compound  space group  case  functional  remark  result
clean 2×1-reconstructed Si(001) surface  -  band of the Si-H stretch of SiH bonded to three Si (one mode per cell) at the reacting site after the step SbH3(g) → SbH2* + H* (at the two atoms of one dimer (bare Si and bare Si)), 2.4 nm² surface cell  rev-vdW-DF2  the product may have lower forms  harm. freq. 2083 cm^-1
freestanding Ga2O3 membrane with (100) faces and 6 cation layers, taken from the β polymorph (C2/m)  -  orientation given in the axes of a 12.2 × 3.0 × 5.8 Å cell, both faces clean  r2SCAN+rVV10  the same calculation in HSE06 missed its lab check; the k-mesh can miss a band edge  average bulk-referenced IP of the two surfaces 7.33 eV
a free-standing (110) film of 6 cation layers cut from monoclinic (P21/c) Hf0.5Zr0.5O2  -  Hf and Zr in alternate planes, bare  HSE06 on r2SCAN+rVV10 geometries  this method missed its lab check; the k-mesh can miss a band edge  average bulk-referenced IP of the two surfaces 6.78 eV
a free-standing (101) film of 6 cation layers cut from tetragonal (P42/nmc) HfO2  -  indexed on a 3.6 × 3.6 × 5.2 Å cell, bare, doped with 1 La for Hf and 1 interstitial H per 45 Å² cell, dopants in the middle layers  r2SCAN+rVV10  not checked against measurements; the doped film is only metastable  ⟨ECoN⟩ of La 7.8; average length of the bonds formed by lanthanum 2.431 Å; avg. La partial charge (Bader) 2.16 e; distance between the closest pair of La and H atoms 3.79 Å; mean Δ(bond vector) far from dopants 0.06 Å
monoclinic HfO2  P21/c  Cr on Hf's site, charge -1, spin 3/2, about C1 symmetry, nucleus: O with 1 Cr at 1.94 Å and 2 Hf at 2.04 to 2.05 Å, 1.94 Å from the atom with the most spin  DD-PBE0 on HSE06 geometries  -  a_iso(¹⁷O) 2.42 MHz; b(¹⁷O) in A∥ = a + 2b 2.05 MHz; eQV_zz/h at the ¹⁷O nucleus -2.00 MHz; site spin magnetisation (Voronoi-cell integration) 0.008 electrons
reaction [Ru(NH2OH)(H2O)5]²⁺ + NH2OH ⇌ [Ru(NH2OH)2(H2O)4]²⁺ + H2O in aqueous solution  -  ligand, in any protonation state: hydroxylamine  PBE0-D3(BJ)/SMD//B3LYP-D4 with 12 explicit outer waters  the same calculation in ωB97M-V/SMD missed its lab check; the method's mean absolute error on like measurements is 2.2 log units  log stability constant (log₁₀ K) at 25 °C 9.0
reaction MoCl2* + H* → MoCl* + HCl* on Mo/Si-terminated tetragonal MoSi2(110)  -  -  RPBE//rev-vdW-DF2  this method puts whole depositions too far uphill  ΔE_rxn (species adsorbed separately) 1.45 eV
Co_2/β-Si3N4(0001) (bare surface)  -  lowest-energy structure found, unreacted with the surface  r2SCAN+rVV10  this method missed its lab check; the surface is metastable, as it has a lower form  per-atom dissociation energy of the supported cluster into isolated adatoms -0.20 eV; binding energy of one atom to the rest of the adsorbed cluster, relative to an isolated adatom (positive if bound) -0.39 eV; average energy per atom needed to remove all atoms of the cluster from the surface to vacuum as free atoms 4.39 eV